Calculated properties

Crystal, Symmetry, Method, Result
trigonal ordered Rb₀.₅K₀.₅CdSb, P3̄m1, HSE12, calculated energy band gap 0.97 eV
hexagonal ScHfSnN, P6̄m2, BEEF-vdW, average DOS within approximately ±0.2 eV of the Fermi level 0.362 states/eV per atom